Computed values

## AlCr₃Mn₂Se₈ [R3̄m, rhombohedral], I_Se center (next to 3 Cr and 1 Mn), 1/16 substitution
PBEsol+DMFT results
largest lasting moment of a d shell in the paramagnet: 4.794 μB
largest instantaneous moment of a d shell: 4.817 μB

## ZnBeS₂ [Cm, monoclinic]
DFT-PBEsol results
bulk modulus: 87 GPa

## HfRh2Zn [P4/mmm]
DFT-r2SCAN results
density of states within about 0.4 eV of the Fermi level: 0.173 states/eV per atom

## AlFe₂Ba₃O₉ [P3̄m1, trigonal], Sr_Ba center (site 2 of 2), 1/9 substitution
DFT-HSE06 results
density of states within about 0.4 eV of the Fermi level: 0.104 states/eV per atom
spin polarisation near the Fermi level: 66.83 %
net spin moment of the cell: 21 μB
largest spin moment on one atom: 3.965 μB

## Mo₂WTa₃ [Cmmm, orthorhombic]
DFT-PBEsol results
bulk modulus: 249 GPa

## Cu₂WTi₃ [P4/mmm, tetragonal]
EAM (force field) results
remark: doubtful: it relaxed to a cell whose proportions differ from the given one's by over 8%
elastic constant C44: 88.91 GPa
Poisson's ratio (Hill average): 0.322

## AgS2 [Pa-3], (001) surface, 15.3 Å film
DFT-HSE06 results
remark: doubtful: it includes the strain energy of another functional's geometry
surface energy: 0.21 J/m²

## ZnNa₂PH(100) surface [P2₁/m, monoclinic], 17.9 Å thin film
DFT-HSE06 results
calculated smallest direct gap: 1.653 eV

## Ag₂CaBaSeTeF₂ [Imm2, orthorhombic]
GAM results
remark: doubtful: it includes the strain energy of another functional's geometry
energy of formation: -1.79 eV per atom

## TiSbTe [Immm], (001) surface, 12.9 Å film
DFT-HSE06 results
density of states within about 0.2 eV of the Fermi level: 0.492 states/eV per atom

## AlY₂CaO [P4/mmm, tetragonal]
HISS results
volume: 21.2 Å³ per atom

## Ir₄TiLa₂Ge₃ [P4̄m2, tetragonal], Va_Ir× center (site 2 of 3), cell size N_atoms = 30
DFT-r2SCAN results
density of states within about 0.4 eV of the Fermi level: 0.675 states/eV per atom